Computed values

crystal, symmetry, case, method, remark, result
gas-phase reaction WF6 + SiH3OSiOSiH3 → W(SiF(OSiH3)2)F5, -, "second reactant: a molecular model of a twofold Si, which is a silylene; surface modeled: silica", ωB97X-D3(BJ), -, molar reaction entropy Δ_rS at T = 298 K and p = 1 bar -161.0 J/(mol K); zero-point vibrational energy contribution to the heat of reaction 7.8 kJ mol⁻¹
electron-induced heterolytic cleavage SO(OH)2 → S(OH)2⁺ + O⁻ in the gas phase, -, parent molecule: sulfurous acid, ωB97M-V//ωB97X-D3(BJ), not checked against measurements, 0 K thermochemical threshold energy 12.24 eV
aqueous cleavage of the Si-N bond of Si(SiH3)(NH2)2-NHSiH3 (a cluster model of silicon-rich nitride) by H3PO4, -, "3 additional explicit water molecules, 1 M etchant, associative mechanism", PBE0-D3(BJ)/SMD//B3LYP-D4, this method missed its lab check, "G_rel of the product complex (25 °C, reference: infinitely separated reactants) -41.1 kJ mol⁻¹"
"hydroxylated α-Al2O3(0001), with 15.3 bridging OH per nm²", -, "N atom (bonded to 2 C and Zr; accepting an H bond from O; one of 3 alike) of intact adsorbed Zr(NMe2)4, coverage 0.73 per nm²", PBEsol ΔSCF on r2SCAN+rVV10 geometries, not checked against measurements, N 1s core-electron binding energy shift (ΔCEBE) from N attached to 2 C and one Zr in gaseous Zr(N(CH3)2)4 -0.90 eV
"NH2/H-terminated Si(100)-(2×1) (one of each per dimer, all NH2 on the same side of the dimer row)", -, "band of the Si-N stretch of NH2 bonded to Si (mixed with the motion of the slab's own bonds; one mode per cell) at the reacting site after the step N-H* + MoO2Cl2 → N-MoO2Cl* + HCl, lateral cell size 1.2 nm²", r2SCAN+rVV10, the product may have lower forms, d_avg of the bonds involved in the stretching mode 1.758 Å; Cartesian force constant of the bonded pair projected onto the bond axis 18.2 eV/Å²; fraction of the band's vibrational character from the assigned motion 65 %
bare Au(111), -, "ordered monolayer of the alkyne C20H38 (R-C≡CH → RCC* + ½ H2, R = octadecyl), 3.92 molecules per nm², 2 per cell", optB88-vdW on rev-vdW-DF2 geometries, not checked against measurements; noisy by about 0.05 eV; without the herringbone reconstruction, work function of the bare surface 5.51 eV
methyl-functionalized amorphous SiO2 (model of SiOCH) with 2.8 Si-CH3/nm² and 1.4 OH/nm², -, "reaction O-H* + Ru(tmm)(CO)3 → O-Ru(CO)3(tmm·H)* (Ru(tmm)(CO)3 = tricarbonyl(trimethylenemethane)ruthenium) at a full inhibitor layer of (dimethylamino)dimethyl(octyl)silane (bound by SiMe2(nOct)(NMe2) + H* → SiC10H23* + C2H7N; 0.7 per nm²), lateral cell area: 1.45 nm²", r2SCAN+rVV10, not checked against measurements; one patch of a glass that a learned potential made; the slab may have a lower form, "apparent activation energy relative to the separated reactants 2.09 eV; surface reaction barrier starting from the adsorbed state 2.61 eV; ΔE‡ shift of the TS level by the inhibitor (inhibited − uninhibited, best site on each) 1.63 eV; ΔE_rxn (separated reactants → adsorbed products) 1.26 eV"
w-aluminum nitride, -, "Si substitutional on Al, spin magnetic moments of 1 and 0 μB in charge states 0 and -1, respectively", HSE, "one charge is never the lowest (negative U); such barriers missed their lab check, and real ones can be far lower", classical electron capture barrier at charge 0 from the configuration coordinate diagram 0.34 eV
Ga-doped wurtzite Al0.67Sc0.33N with Ga on 16.7% of cation sites, -, "(0001) layer under equibiaxial strain of -1%, one Al24Sc16Ga8N48 special quasi-random cell, domain-wall-free polarity inversion through the h-BN-like layered structure", r2SCAN+rVV10, -, switched charge density along c divided by two (P_s) 118.9 μC cm⁻²; mean anion travel with respect to the cation sublattice 1.155 Å; anion effective charge Z_eff averaged over its displacement -2.98 e
interstitial H in amorphous In-Ga-Zn-O with an In:Ga:Zn atomic ratio of 4:1:1, -, "174-atom supercell, sample 1, E_F at the CBM, referenced to ½H2", HSE06 (relaxed in HSE06), "a learned potential made the glass; the activation energy is too high, to judge by measurements", "formation plus migration energy for long-range diffusion, from the lowest-energy site, charge state +1 -0.01 eV"
monoclinic zirconia, #14, "As substitutional on O, charge +1, on the O site with 3 Zr at 2.05 to 2.16 Å, atom: Zr with 6 O at 2.09 to 2.25 Å and 1 As at 2.54 Å, 2.4 Å from the defect", r²SCAN, -, QTAIM atomic charge of Zr in the ground state 2.48 e; Bader charge difference Δq of Zr (defective minus pristine crystal) -0.18 e
reaction Cu(acac)2* → Cu(CH3C(O)CHC(CH2)O)(acac)* + H* on Al-terminated θ-CuAl2(001) precovered with 1.6 acac per nm², -, "1.83 nm² cell, acac: acetylacetonate", r2SCAN+rVV10//rev-vdW-DF2, "the same calculation in rev-vdW-DF2 missed its lab check on clean surfaces' barriers; the surface itself rearranges; the layer rearranges into a higher form than its reference, and a lower one may exist; it may split as it lands", forward activation barrier from the adsorbed reactant 1.16 eV